Calculated properties

- face-centered cubic Pt(110)/rhombohedral B₆As(011̄2) junction: r²SCAN+rVV10 (remark: this method failed a lab check: work of separation) W_sep 3.46 J/m^2
- cubic BP(110)/monoclinic SrNb₂O₆(010) junction: r²SCAN+rVV10 W_sep 1.04 J/m^2, shortest distance across the interface 1.41 Å, dipole-induced potential shift at the interface 1.62 eV
- Ir(111) in contact with polar orthorhombic hafnia-type HfO₂(100): r²SCAN+rVV10 (remark: this method failed a lab check: a work of adhesion's change between two substrates) W_sep 1.61 J/m^2, work of adhesion Wad (at most 2γ_metal) 1.61 J/m^2, Young contact angle θY 116 °
- tetragonal Ba₂ZrO₄(001)/L-Mg₂NF(001) junction: r²SCAN+rVV10 W_sep 1.60 J/m^2, shortest distance across the interface 2.01 Å, dipole-induced potential shift at the interface -1.69 eV
- Fm-3m Ag(110) on Cmce FeSi2(110), fit 3: r²SCAN+rVV10 with HSE06 band edges (remark: this method failed a lab check: a barrier's change between two metals on one substrate) Schottky barrier Φn 1.18 eV, Schottky barrier Φp 0.445 eV
- monolayer GaSe on TiSe2: r²SCAN+rVV10 with HSE06 band edges (remark: this method failed a lab check: a barrier's change between two contacts, against spectra) Schottky barrier Φn 2.01 eV, Schottky barrier Φp 0.983 eV
- Fm-3m Na2Te(111) on P42/mnm GeO2(101): r²SCAN+rVV10 with HSE06 band edges hole barrier from Na₂Te into GeO₂ 2.23 eV, electron barrier from GeO₂ into Na₂Te 1.20 eV
- hexagonal GaN(112̄0)/kesterite-type Cu₂ZnSnS₄(001) stack, coincidence cell 3: r²SCAN+rVV10 with HSE06 band edges hole barrier from GaN into Cu₂ZnSnS₄ -0.395 eV, electron barrier from Cu₂ZnSnS₄ into GaN 1.47 eV
- monolayer HfSe₂ on a Mo(110) electrode: r²SCAN+rVV10 unrelaxed W_sep 1.44 J/m^2, interlayer distance 2.37 Å, work function Φ of the contact 4.65 eV, ΔE_vac on adding the sheet 0.174 eV
- tetragonal RbAlF₄(100)/trigonal MgAl₂C₂(101̄1) stack: r²SCAN+rVV10 with HSE06 band edges hole barrier from RbAlF₄ into MgAl₂C₂ -6.41 eV, electron barrier from MgAl₂C₂ into RbAlF₄ 0.723 eV
- a-ZrO₂ covered by CoRu: DFT (r2SCAN) (remark: a learned potential made the glass; this method failed a lab check: effective work function on HfO₂) metal gate effective work function 4.51 eV
- cubic LaRu₂(111)/fcc Cu(111) junction, coincidence cell 3: r²SCAN+rVV10 W_sep 2.41 J/m^2, shortest distance across the interface 2.53 Å, contact potential difference (CPD) -2.16 eV